DFT results

amorphous InGaZnO4 (a-InGaZnO4), Ga atom (bonded to 4 O; 2.97 Å from the defect) at interstitial H (charge +1; as a hydroxyl; nearest metals Ga at 2.4 Å, Zn at 2.5 Å, Zn at 2.7 Å, Zn at 2.8 Å and Ga at 3.0 Å) by HSE06 on r2SCAN geometries (remark: such values missed their lab check; a learned potential made the glass) → quadrupole interaction constant C_Q of the ⁷¹Ga nucleus 14.4 MHz
orthorhombic HfO2 (space group No. 29), vacancy on the oxygen sublattice (V_O), charge +1, spin 1/2, on the O site with 3 Hf at a mean 2.10 Å, about C1 symmetry, nucleus: Hf with 7 O at 2.04 to 2.26 Å, 6.47 Å from the atom with the most spin by HSE (remark: hardly checked against measurements for such a metal; the electron may be partly the host's own; the orbital term is left out, and may be large; the isotropic part lacks core polarization) → isotropic hyperfine coupling constant of ¹⁷⁷Hf 15.3 MHz, b(¹⁷⁷Hf) in A∥ = a + 2b 0.49 MHz
gas-phase conversion of MoOCl4 to MoO(SiHCl2)Cl3 via silylation by SiH2Cl2 with release of HCl by ωB97X-D3(BJ) → 298 K reaction entropy at 1 bar -8.6 J/(mol K), reaction zero-point energy change ΔE_ZPE -4.6 kJ/mol
the gas-phase dissociative ionization e⁻ + InMe(NMe2)2 → In(NMe2)2⁺ + CH3 + 2 e⁻ by PBE0-D3(BJ)//ωB97X-D3(BJ) (remark: not checked against measurements; a ground state's spin is unsure) → thermochemical threshold at 0 K 8.94 eV
an O vacancy near the interface of amorphous SiO2 on amorphous InGaZnO4 (model 2), 2.9 Å into the amorphous SiO2 from interface 1, at a site bonded to 2 Si by HISS (remark: one site in one model; a metastable level in HSE06; the defect moves or rebonds away from this site; includes a wider rearrangement of the stack; the carrier is trapped on other atoms nearby; not converged with the cell's size; the same calculation in HSE06 missed its lab check) → trap energy E_T − E_V for the +1/0 transition, with respect to the a-InGaZnO4 valence band 2.44 eV
amorphous phase of In-Ga-Zn-O with 1:1:2 cation stoichiometry, In atom (with a share of the trapped electrons; neighbours O at 2.14, 2.15, 2.29 and 2.31 Å; nearest metal In at 2.80 Å; 5.02 Å from the defect) at interstitial H (charge -1; as a hydroxyl; nearest metals Ga at 2.4 Å, In at 2.6 Å, Zn at 2.9 Å, Ga at 3.1 Å and Ga at 3.3 Å) by HSE06 ΔSCF on r2SCAN geometries (remark: not checked against measurements; a learned potential made the glass; metals trap two of the electrons, and in HSE06 such forms are almost never as stable as charge +1; includes a lasting rearrangement of the glass; without the cell's charged background, about 0.2 eV higher per unit of positive charge) → ΔE_B(In 3d) with respect to the pristine-film In average -0.35 eV
the gas-phase dissociation RuOCl2⁻ → RuOCl + Cl⁻ by ωB97M-V//ωB97X-D3(BJ) (remark: not checked against measurements; a ground state's spin is unsure) → reaction energy for dissociation at 0 K 3.00 eV
aqueous oxidation of the Si-H bond of Si(OSiH3)3-H (a cluster model of silicon's native oxide) by HO2⁻, multistep oxidation in 1 M etchant with 3 extra explicit solvent waters by ωB97M-V/C-PCM//B3LYP-D4 (remark: this method missed its lab check) → ΔG_RC relative to isolated reactants (T = 25 °C) 30.6 kJ/mol, ΔG of TS1 for Si-O bond formation at 25 °C with respect to the separate reactants 33.6 kJ/mol, relative Gibbs energy of the intermediate adduct (25 °C, separated reactants taken as zero) -7.5 kJ/mol, ΔG(separated reactants → product complex) at 25 °C -460.2 kJ/mol
cleavage of the ScO–Cl bond in gas-phase ScOCl by ωB97M-V//ωB97X-D3(BJ) (remark: not checked against measurements) → bond strength (BDE, 0 K) 4.84 eV
bare Rh(111), surface Rh atom (bonded to 9 Rh, and to Cl and Mo of the adsorbate; 0.2 Å above the adsorbate-free surface's top heavy atom; one of 2 alike) beside the adsorbed product of the step MoCl5 → MoCl4* + Cl*, coverage 1.01 per nm² by RPBE ΔSCF on r2SCAN+rVV10 geometries (remark: its lab check passed, but had no case like this; the product may have lower forms) → binding energy E_b of the rhodium 3d5/2 level with respect to the Fermi energy after calibration to one experimental line 306.97 eV, E_B(Rh 3d5/2) − E_B(substrate Rh 3d5/2) -0.25 eV
acetone adsorbed on dried amorphous SiO2, with strained, exposed Si and 1.4 free OH per nm², coverage 0.69 per nm², reacted: its O on 1 Si, 1 of its C on 1 O, inserted into a surface bond, and in the surface 1 Si-O bond opened by ωB97M-V//r2SCAN+rVV10 (remark: the same calculation in r2SCAN+rVV10 missed its lab check; one small patch, and a learned potential made the glass; the surface is metastable, as it has a lower form; other products may be lower) → reactive adsorption energy from the gas (negative if exothermic) -2.28 eV
TiN(111), with a full layer of O in the places of the next N, and H on one O in three, carrying the product of Mo(CO)6 → Mo(CO)5* + CO, reaction Mo(CO)5* + H2 → Mo(CO)5(H2) (which leaves the surface), surface cell area 0.93 nm², p = 10 Pa by transition-state theory on r2SCAN+rVV10 (remark: not checked against measurements; a structure isn't fully relaxed; the precursor's own reaction is doubtful) → E_a for desorption of the gaseous product (Arrhenius, 250 °C) 0.52 eV, log₁₀ of the Arrhenius prefactor for desorption of the gaseous reaction product, in s⁻¹, at 250 °C 18.0, log10 k_des (k_des in s⁻¹) for the gaseous product at 250 °C 13.0